First-principles data

With DFT-PBE, we obtain for the (11-20) surface of NbMoCN (space group P3m1) (8.8 Å film) a DOS within ~0.2 eV of E<sub>F</sub> of 0.394 states/eV per atom.
Calculations on InGaNAs (space group P3m1, No. 156) with DFT-PBE yield a DOS within ~0.2 eV of E<sub>F</sub> of 0.113 states/eV per atom.
With DFT-PBE, we obtain for a (001) film of YNi (about 11 Å thick, with Cr for the outermost Ni) a DOS within ~0.2 eV of E<sub>F</sub> of 0.923 states/eV per atom, a spin polarization near E<sub>F</sub> of -12.71 % and a largest atomic spin magnetic moment of 3.714 μB.
With DFT-PBE, we obtain for MnP-type PdGe (1 0 0) (11.7 Å thick film) a DOS within ~0.2 eV of E<sub>F</sub> of 0.432 states/eV per atom.
Calculations on TaVNbWO<sub>8</sub> (1 0 0) (space group Imm2, No. 44) (10.0 Å thick film) with WC yield a DOS within ~0.2 eV of E<sub>F</sub> of 0.447 states/eV per atom.
With WC, we obtain for the (100) surface of HfCoNiSi2 (space group I-4m2) (7.4 Å film) a DOS within ~0.2 eV of E<sub>F</sub> of 0.750 states/eV per atom.
With PW91, we obtain for Au<sub>2</sub>Cu<sub>3</sub> (0 0 1) (space group C2/m, No. 12) (5.6 Å thick film) a DOS within ~0.2 eV of E<sub>F</sub> of 0.360 states/eV per atom.
With DFT-PBE, we obtain for the (11-20) surface of InGa2Sb2Bi (space group P3m1) (6.7 Å film) (remark: doubtful) a DOS within ~0.2 eV of E<sub>F</sub> of 0.077 states/eV per atom.
Calculations on Pd (space group Fm-3m) with BLYP yield a DOS within ~0.2 eV of E<sub>F</sub> of 2.087 states/eV per atom and an average v<sub>F</sub> of 2.931 10⁵ m/s.
Calculations on LaScH<sub>4</sub> (11-20) (space group R-3m, No. 166) (5.5 Å thick film) with DFT-PBE yield a DOS within ~0.2 eV of E<sub>F</sub> of 0.403 states/eV per atom.
Calculations on the (10-10) surface of hcp Ir (space group P63/mmc) (11.9 Å film) with WC yield a DOS within ~0.2 eV of E<sub>F</sub> of 1.405 states/eV per atom.
Calculations on Ta<sub>2</sub>NbC<sub>3</sub> (10-10) (space group P-3m1, No. 164) (5.4 Å thick film) with DFT-PBE yield a DOS within ~0.2 eV of E<sub>F</sub> of 0.349 states/eV per atom.
Calculations on the (001) surface of Fe2As (space group P4/nmm) (17.3 Å film) with DFT-PBEsol yield a DOS within ~0.2 eV of E<sub>F</sub> of 0.893 states/eV per atom, a spin polarization near E<sub>F</sub> of -59.40 % and a largest atomic spin magnetic moment of 2.471 μB.
With DFT-PBEsol, we obtain for NiAgCu<sub>2</sub> (1 1 0) (space group P4mm, No. 99) (7.6 Å thick film) a DOS within ~0.2 eV of E<sub>F</sub> of 0.646 states/eV per atom.
Calculations on IrCoGeSi (space group P21) with DFT (r2SCAN) (remark: doubtful) yield a DOS within ~0.2 eV of E<sub>F</sub> of 0.224 states/eV per atom.
Calculations on Ag<sub>3</sub>Sb (space group Pmmn, No. 59) with DFT-PBEsol yield a DOS within ~0.2 eV of E<sub>F</sub> of 0.227 states/eV per atom.
With DFT-PBE, we obtain for Hf (1 1 0) (space group Fm-3m, No. 225) (14.0 Å thick film) a DOS within ~0.2 eV of E<sub>F</sub> of 1.346 states/eV per atom.
Calculations on omega-phase Ti (0001) (7.5 Å thick film) with DFT-PBE yield a DOS within ~0.2 eV of E<sub>F</sub> of 1.523 states/eV per atom.
Calculations on FeB (0 0 1) (space group Pnma, No. 62) (7.9 Å thick film) with DFT-PBEsol yield a DOS within ~0.2 eV of E<sub>F</sub> of 0.661 states/eV per atom, a spin polarization near E<sub>F</sub> of -47.06 % and a largest atomic spin magnetic moment of 1.800 μB.
Calculations on MoSi2-type Au<sub>2</sub>Al (0 0 1) (4.4 Å thick film) with DFT (r2SCAN) yield a DOS within ~0.2 eV of E<sub>F</sub> of 0.395 states/eV per atom.
Calculations on L12 Ni<sub>3</sub>Pt (1 1 1) (6.2 Å thick film) with DFT-PBEsol yield a DOS within ~0.2 eV of E<sub>F</sub> of 1.836 states/eV per atom, a spin polarization near E<sub>F</sub> of -72.18 % and a largest atomic spin magnetic moment of 0.765 μB.
Calculations on rock-salt TaC (0 0 1) (17.9 Å thick film) with DFT (r2SCAN) yield a DOS within ~0.2 eV of E<sub>F</sub> of 0.314 states/eV per atom.
With PW91, we obtain for the (100) surface of rutile VO2 (space group P42/mnm) (4.5 Å film) a DOS within ~0.2 eV of E<sub>F</sub> of 0.375 states/eV per atom, a spin polarization near E<sub>F</sub> of 99.93 % and a largest atomic spin magnetic moment of 1.031 μB.
With SCAN, we obtain for LiGa<sub>3</sub> (1 1 1) (space group Pm-3m, No. 221) (4.6 Å thick film) (remark: doubtful) a DOS within ~0.2 eV of E<sub>F</sub> of 0.351 states/eV per atom.